Calculated properties

r2SCAN gives one extra Cd atom in AlTi2N (P63/mmc) (having taken the site of one Al, which it pushed off) an atomic magnetic moment of cadmium of 0 μB, a V_rel of 17.2 Å^3, a minimum Cd-Ti distance of 2.84 Å and a minimum Cd-Al distance of 2.93 Å.
r2SCAN ΔSCF on r2SCAN+rVV10 geometries gives a C atom (in C2H6S; bonded to 3 H and C) of reacted EtSH (bonded to the surface, from which H2S came loose) on zinc-blende ZnS(110), with one H2S for each top Zn, a third of them split into SH and H (coverage 0.82 per nm²) (remark: not checked against measurements; the surface is metastable, as it has a lower form; other products may be lower) a C 1s BE shift referenced to C with 3 H and one C as bonded neighbours in ethanethiol vapour of -0.81 eV, an initial-state part of the C 1s shift (relative to C bonded to 3 H and C in gaseous EtSH) of 0.35 eV and a final-state (screening) part of the C 1s shift (relative to C bonded to 3 H and C in gaseous EtSH) of -1.16 eV.
HSE06 gives oxygen interstitial close to the amorphous La2O3/amorphous SiO2 interface (2.0 Å into the amorphous SiO2 from interface 1, bonded to 1 La + 1 O + 1 Si at charge 0, bonded to 2 Si at charge -2) (remark: one site in one model; includes a wider rearrangement of the stack; not converged with the cell's size; this method missed its lab check; includes rebonding) a mass-weighted displacement ΔQ between charge states 0 and -2 of 27.2 amu^½ Å.
HSE06 gives the copper-magnesium pair (Cu_i–Mg_Al) in alpha-Al2O3 (charge -1, spin 1/2, about C3 symmetry, nucleus: Mg with 6 O at 1.91 to 2.20 Å, part of the defect, 2.48 Å from the atom with the most spin) (remark: this charge is never the stable one; the isotropic part lacks core polarization) an isotropic part of the ²⁵Mg hyperfine tensor of -0.44 MHz and a ²⁵Mg axial hyperfine parameter b (A∥ = a + 2b) of -0.08 MHz.
rev-vdW-DF2 gives fluorine interstitial in the subsurface region of Ru(10-11) (1.5 F atoms/nm², most stable site up to 2.15 Å deep) a z(F) − z(top atoms of clean surface) of -2.46 Å, a nearest-neighbor F–Ru distance of 1.93 Å and a Bader charge on F of -0.69 e.
binary-encounter-Bethe (BEB) theory on G0W0 levels//ωB97X-D3(BJ) predicts that gaseous Ge(OH)(dmap) (name: (1-dimethylamino-2-propoxo)(hydroxo)germanium) (remark: not checked against measurements) has an electron collisional ionisation rate coefficient in a Maxwellian plasma with kT_e = 2 eV of 7.1e-16 m³/s, an electron collisional ionisation rate coefficient in a Maxwellian plasma with kT_e = 3 eV of 5.2e-15 m³/s, an electron collisional ionisation rate coefficient in a Maxwellian plasma with kT_e = 5 eV of 3.2e-14 m³/s and an electron collisional ionisation rate coefficient in a Maxwellian plasma with kT_e = 10 eV of 1.6e-13 m³/s.
CCSD(T)//ωB97X-D3(BJ) predicts that the fragmentation of an isolated TiCl4(CO) molecule into TiCl4⁻ and CO upon electron attachment (remark: not checked against measurements; some of this molecule's thresholds have a large triples correction) has a thermochemical threshold Eth(0 K) of -2.74 eV.
PBEsol gives randomly distributed Sn_Al substitutional defects in Al (Fm-3m) (12.0 per 100 lattice sites) a minimum Sn–Sn nearest-neighbor distance of 3.00 Å, a closest Sn···Al contact of 2.85 Å and a minimum Al–Al nearest-neighbor distance of 2.71 Å.
harmonic transition-state theory on optB88-vdW//rev-vdW-DF2 predicts that the reaction IrCl(CO)3* + B* → Ir(CO)3* + BCl* on Ir(111) precovered with 21.3 B per nm² (1.03 nm² cell) (remark: the same calculation in rev-vdW-DF2 missed its lab check on clean surfaces' barriers; the surface itself rearranges; an adsorbed state may be short-lived; the search may have missed a lower arrangement of the layer; may be too fast, as any rise to the separated fragments isn't counted) has a log10(kf/s⁻¹) at 200 °C, per site at unit coverages of 5.8, a log10(kf/s⁻¹) at 300 °C, per site at unit coverages of 7.3 and a log10(kf/s⁻¹) at 400 °C, per site at unit coverages of 8.5.
r2SCAN gives interstitial H in a-InGaZnO4 cooled at a rate of 270 K ps⁻¹ (mean over samples, Fermi level at the conduction band minimum, against ½H2) (remark: a learned potential made the glass; the activation energy is too high, to judge by measurements) a formation plus migration energy for long-range diffusion, from the lowest-energy site, charge state +1 of 0.04 eV.
LAK on r2SCAN geometries gives an O atom (bonded to 1 In and 2 Ga; 3.84 Å from the defect) at an O vacancy holding one H (charge -1; as H on metal; the missing O was bonded to 1 In and 2 Ga; nearest metals Ga at 1.5 Å, In at 1.6 Å, Ga at 2.3 Å, Ga at 3.3 Å and In at 3.4 Å) in amorphous In-Ga oxide (In:Ga = 1:2) (remark: such values missed their lab check; a learned potential made the glass; metals trap two of the electrons, and in HSE06 such forms are almost never as stable as charge +1) a ¹⁷O QCC (C_Q) of 6.07 MHz.
r2SCAN on HSE06 geometries predicts that the fluorine-boron pair (F_O–B_Si) in zircon-type HfSiO4 (charge +1, spin 1/2, about Cs symmetry, nucleus: F with 2 Hf at 2.10 to 2.23 Å, 1 B at 2.23 Å and 1 O at 2.39 Å, part of the defect, 2.42 Å from the atom with the most spin) (remark: in a test radical the isotropic part was over 25% off the all-electron value) has an isotropic ¹⁹F hyperfine coupling constant of -19.0 MHz and a ¹⁹F dipolar hyperfine coupling T (A∥ = A_iso + 2T) of -1.94 MHz.
optB86b-vdW gives a bilayer of H-MoSeTe (Se-Mo-Te from the bottom) in AbA CaC stacking (sites lettered from the bottom, anions in capitals) (remark: not checked against measurements) a potential step ΔV (upper minus lower vacuum) of 1330.4 mV, an interlayer shear mode (SM) frequency for rigid layers of 15.3 cm-1 and an ω_LBM (rigid layers) of 26.9 cm-1.
HSE06 ΔSCF on r2SCAN geometries gives the tungsten-carbon pair (W_Hf–C_O) in monoclinic HfO2 (P21/c) (charge 0, on the O site with 3 Hf at 2.04 to 2.14 Å, atom: C with 1 W at 1.77 Å and 2 Hf at 2.20 to 2.26 Å, part of the defect) (remark: such values missed their lab check) a C 1s binding energy minus that of interstitial carbon in charge state +4 of -10.33 eV.
HSE06 predicts that interstitial O near the interface of amorphous Hf0.5Zr0.5O2 on amorphous SiO2 (1.2 Å into the amorphous Hf0.5Zr0.5O2 from interface 1, bonded to 3 Zr at charge +1, bonded to 3 Zr at charge -2) (remark: one site in one model; a metastable level; includes a wider rearrangement of the stack; the defect moves or rebonds away from this site; not converged with the cell's size; this method missed its lab check; includes rebonding) has a mass-weighted displacement ΔQ between charge states 0 and -1 of 6.2 amu^½ Å.
r2SCAN predicts that interstitial H near the Al2O3/Al0.25Ga0.75N(0001) interface (4.6 Å into the amorphous Al2O3 from interface 2, the N face, (000-1), of Al0.25Ga0.75N against Al2O3, bonded to 1 O at charge +1, bonded to 2 Al at charge -1, Fermi level at the VBM of Al0.25Ga0.75N, against H2 molecules) (remark: one site in one model; its depth differs with its charge; not checked against measurements) has a formation energy of the +1 charge state of -1.77 eV.
BEEF-vdW on rev-vdW-DF2 geometries gives an ordered monolayer of the alkyne C14H26 (Si-H* + R-C≡CH → Si-CH=CHR*, R = dodecyl) on Si(110) surface whose outermost atoms are each bonded to one terminal H (3.19 molecules per nm², 2 per cell) (remark: not checked against measurements) a ΔE_rxn per molecule (vs uncoated surface + gas, negative if favourable) of -2.63 eV.
r2SCAN gives an O atom (bonded to 1 In and 2 Zn; 3.00 Å from the defect) at an O vacancy (charge 0; the missing O was bonded to 2 In, 1 Ga and 1 Zn; nearest metals In at 1.7 Å, Zn at 1.9 Å, Ga at 2.1 Å, In at 2.7 Å and Zn at 3.7 Å) in non-crystalline In–Ga–Zn oxide with [In]:[Ga]:[Zn] = 2:1:3 (remark: such values missed their lab check; a learned potential made the glass) a ¹⁷O QCC (C_Q) of 4.36 MHz and an EFG asymmetry parameter η of 0.63.
harmonic transition-state theory on r2SCAN+rVV10//rev-vdW-DF2 gives the reaction Hf(N(CH3)2)2(NH2)(Cp)* → Hf(N(CH3)2)(NH2)(Cp)* + N(CH3)2* on Hf/N-terminated HfN(100) (remark: the same calculation in rev-vdW-DF2 missed its lab check on barriers) a base-10 logarithm of the forward reaction rate constant in s⁻¹ at 200 °C of 7.5, a base-10 logarithm of the forward reaction rate constant in s⁻¹ at 300 °C of 8.5, a base-10 logarithm of the forward reaction rate constant in s⁻¹ at 400 °C of 9.3 and a log10 of the site-normalized backward rate constant in s⁻¹ at unit coverages, 300 °C of 3.7.
ωB97M-V//ωB97X-D3(BJ) gives the oxidative addition reaction Ru(dmbd)(CO)2 + SiH2Cl2 → Ru(SiH2Cl)(dmbd)Cl(CO)2 in the gas phase (dmbd: 2,3-dimethylbutadiene) (remark: this method missed its lab check on transition metals' reaction enthalpies) a heat of reaction ΔH at 298 K of -76.7 kJ/mol, a molar Gibbs energy change on reaction at 100 °C and a pressure of 1 bar of -6.9 kJ/mol, a molar Gibbs energy change on reaction at 200 °C and a pressure of 1 bar of 11.7 kJ/mol, a molar Gibbs energy change on reaction at 300 °C and a pressure of 1 bar of 30.1 kJ/mol and a molar Gibbs energy change on reaction at 400 °C and a pressure of 1 bar of 48.2 kJ/mol.
binary-encounter-Bethe (BEB) theory on G0W0 levels//ωB97X-D3(BJ) gives gaseous HfCl3(NEt2) (name: trichloro(diethylamido)hafnium) (remark: not checked against measurements) a peak total electron-impact ionisation cross-section of 28.0 Å² and an electron kinetic energy at the ionisation cross-section peak (E_peak) of 72 eV.
HSE06-D3(BJ)//r2SCAN+rVV10 with a ωB97M-V cluster correction gives the etch step (*O)2SiF2 + CF3(g) → (*O)SiF2(CF3) + *O• (CF3• breaking the Si-O back bond, from the Si side; once the site has reacted with 1 HF) on amorphous SiO2 surface with an F coverage of 4.1 nm⁻² (at a site where one Si atom starts bonded to F at 1.56, F at 1.57, O at 1.60, O at 1.60 Å, 1.45 nm² cell) (remark: r2SCAN+rVV10 missed its lab check on barriers; one patch of a glass that a learned potential made; one site of one small amorphous model; semilocal DFT tends to lower or remove radicals' barriers; the surface is metastable, as it has a lower form) an intrinsic barrier from the adsorbed state of 2.68 eV, a relative energy of the transition state, with the separated reactants as zero of 2.50 eV, an Ea,rev of 0.26 eV and a max_(i<j) (Ej − Ei) along the reaction path of 2.68 eV.
harmonic transition-state theory on r2SCAN+rVV10//rev-vdW-DF2 predicts that the carbon-depositing step CCHCHCHCC* → CCHCHCHC* + C* on the (111) face of platinum (remark: the same calculation in rev-vdW-DF2 missed its lab check on barriers) has a base-10 logarithm of the forward reaction rate constant in s⁻¹ at 200 °C of 1.2, a base-10 logarithm of the forward reaction rate constant in s⁻¹ at 300 °C of 3.3, a base-10 logarithm of the forward reaction rate constant in s⁻¹ at 400 °C of 4.7 and a log10 of the site-normalized backward rate constant in s⁻¹ at unit coverages, 300 °C of -2.7.
r2SCAN gives lithium hopping between interstitial positions in Ta4N5 (I4/m) a Bader charge on Li in the most stable configuration of 0.89 e, a magnetic moment of Li in the lowest-energy state of 0 μB, a ΔV_rel (ground state) of 1.7 Å^3 and a shortest Li-N distance in the lowest-energy state of 2.12 Å.